Computed values

* Si(100)-(2×1):H with one H bonded to each Si of every dimer, band of the antisymmetric C-H stretch of CH2 bonded to C and N (one mode per cell) at the reacting site after the step Si-H* + Hf(NEtMe)4 → Si-Hf(NEtMe)3* + HNEtMe, lateral cell size 1.2 nm²: PBEsol (remark: not checked against measurements; the product may have lower forms) integrated IR absorption intensity per cell, polarised along the surface normal 4.2 km/mol
* OH-terminated amorphous SiO2 (4.1 OH nm⁻²), band of the rock of CH3 bonded to C (mixed with the C-C stretch of CH2 bonded to C and Si; the lower in wavenumber of 2 such; one mode per cell) at the reacting site after the step O-H* + Si(nPr)Cl3 → O-Si(nPr)Cl2* + HCl, lateral cell size 1.5 nm²: r2SCAN+rVV10 (remark: not checked against measurements; one small patch, and a learned potential made the glass; the product may have lower forms) integrated IR absorption intensity per cell, polarised along the surface normal 16 km/mol